Computed values

monoclinic ZrO2 (P21/c), Ga on Zr's site next to Nb on Zr's site, charge +1, spin 1/2, about C1 symmetry, nucleus: Zr with 7 O at 2.04 to 2.31 Å, 2.31 Å from the atom with the most spin
functional: HSE06 hybrid DFT
remark: a lower, rearranged state exists; the isotropic part is numerically unsure by about 3 MHz; the isotropic part lacks core polarization
⁹¹Zr hyperfine interaction tensor eigenvalue closest to zero: 8.34 MHz
⁹¹Zr principal hyperfine coupling constant of intermediate magnitude: 8.87 MHz
largest-magnitude principal value of the ⁹¹Zr hyperfine tensor: 10.4 MHz